Computed values

CoNi$_2$Si$_6$ in Immm / vdW-DF-cx (remark: doubtful: it includes the strain energy of another functional's geometry) / formation enthalpy: -0.45 eV atom⁻¹
BP in P-6m2 / TASK / calculated bandgap: 1.04 eV; vs measured: BP (F-43m): band gap 2.0 eV (298 K)